DFT results

compound	system	theory	remark	migration barrier of the pair of substitutional Cu and a vacancy on Rh sites (along [-101]) [eV]	migration barrier of the pair of substitutional Cu and a vacancy on Rh sites (along [1-21]) [eV]
migration of copper in the plane of the coincidence interface between Rh(111) and the Ti-terminated (111) face of TiN	matched at 16:13 surface cells, rotated by 13.9°, TiN strained by -0.4% and -0.4%	GGA-PBEsol	the same calculation in r2SCAN missed its lab check; an idealized interface; metastable, as the host can rebuild around the defect	2.10	2.10